Simulation summary

ωB97M-V//ωB97X-D3(BJ) run on the gas-phase dissociation WF4⁺ → WF3 + F⁺ (remark: not checked against measurements; a ground state's spin is unsure) finished: reaction energy for dissociation at 0 K = 13.87 eV
r2SCAN on r2SCAN+rVV10 geometries run on Si(100)-(2×1):H with H–Si–Si–H dimers, adsorbed product of the step Si-H* + SiPh(OMe)3 → Si-SiPh(OMe)2* + MeOH, adsorbed at a surface density of 0.85 × 10¹⁴ per cm² (remark: the product may have lower forms) finished: adsorbate-induced vacuum level shift relative to the adsorbate-free surface = -0.35 eV
r2SCAN + SOC run on LuPt [Pnma], r2SCAN structure, axes b < c < a finished: mean Fermi velocity vF = 5.03 ×10⁵ m/s
LDA on rescaled PBEsol geometries run on scandium trialuminide, loosely packed step along the [11-2] direction on the (111) facet, L12 structure, unreconstructed, one layer high, from the vicinal (132) surface with terraces 5.8 Å wide, lowest-energy edge termination in PBEsol at midway chemical potentials, whose least coordinated atom is Sc with 6 neighbours, with 0.33 more Sc atoms per period than the crystal and its terraces would have (remark: such dipoles came out smaller than the few measured ones) finished: step dipole moment per repeat unit (positive when it reduces the work function) = 1.308 D